## Ni2AuCuIn8 (P422, #89)
PET-OMat-S (machine-learned potential) results
mean atomic volume: 20.1 Å³ per atom

## Cd2Hg2ZnTe5 (I-4m2, #119)
r2SCAN meta-GGA results
formation energy from the elements: -0.40 eV per atom

## Ge6Se5Te (C2/m, #12), at 2 GPa
MS2 results
mean atomic volume: 21.7 Å³ per atom

## Mg3Y4Ga (P4/mmm, #123), +4.5% biaxial strain in the (001) plane
v2-sregTM results
D(E) averaged from about 0.2 eV below to about 0.2 eV above EF: 1.014 states/eV per atom

## Hg2SiTe4 (P1)
HSE06 hybrid DFT results
remark: doubtful: it includes the strain energy of another functional's geometry
energy difference ΔE with respect to the I-4 ordered configuration: 39.66 meV atom⁻¹

## Ga2TeSe4 (I4/m, #87), +2% uniaxial strain along [001]
HSE06 hybrid DFT results
theoretical band gap Eg: 2.31 eV

## Ti2FeNi9 (P4/mmm, #123)
r2SCAN meta-GGA results
formation energy from the elements: -0.33 eV per atom

## Nb3SnC (Cmcm), +2% biaxial strain in the (100) plane
DFT (PBEsol) results
mean in-plane stress (negative in compression): 3.846 GPa

## AgCu (P4/mmm, #123)
SevenNet-l3i5 (machine-learned potential) results
remark: without LO-TO splitting
top zone-centre optical mode: 189 cm⁻¹

## Nb3WSe6 (R3, #146)
r2SCAN meta-GGA results
formation energy from the elements: -0.64 eV per atom

## GeGaPSe (P3m1, #156)
rev-vdW-DF2 results
remark: doubtful: the gap is so narrow that the bands may be inverted
hole eff. mass (directional harmonic avg.): 0.139 m₀

## SrCoHgGa2 (P4/mmm, #123)
MACE-MPA-0 (machine-learned potential) results
formation energy from the elements: -0.29 eV per atom

## Ta4Te5S3 (Cm, #8)
r2SCAN+rVV10 results
D(E) averaged from about 0.4 eV below to about 0.4 eV above EF: 0.588 states/eV per atom

## SnGe3O8 (C2/m), +2% uniaxial strain along [100]
rigid-ion Morse (force field) results
strain energy Es: 3.541 meV atom⁻¹
uniaxial stress (tension positive): 5.691 GPa

## Sr2Ti2SnO8 (C2/m, #12)
DFT (PBEsol) results
lowest ω_opt(Γ) (< 0 if imaginary): 38.68 cm⁻¹
mean clamped-ion dielectric constant: 4.328
zero-frequency electronic refractive index (directional average): 2.080

## Pb5SSe4 (C2/m), +2% biaxial strain in the (001) plane
r2SCAN meta-GGA results
mean atomic volume: 29.6 Å³ per atom